When the initial uptake of HfI4 after the inhibitor butylphosphonic acid (100 Pa; a layer with a one-molecule gap in each cell wherever it stays) on bare Ru(0001) vs. a-HfO2 (6.7 OH/nm²) (under 10 Pa of precursor) is calculated with transition-state theory on rev-vdW-DF2//r2SCAN+rVV10 (no better than guessing on published processes) (remark: this method missed its lab check on sticking probabilities; first steps on ideal surfaces, not a film's selectivity; one patch of a glass that a learned potential made; this approach missed its lab check on selectivity; uptake on HfO2 may be too high; uptake on Ru(0001) is rough), the base-10 logarithm of the uptake rate on Ru(0001) relative to HfO2 at 150 °C is -17.6 and the base-10 logarithm of the uptake rate on Ru(0001) relative to HfO2 at 250 °C is -14.3.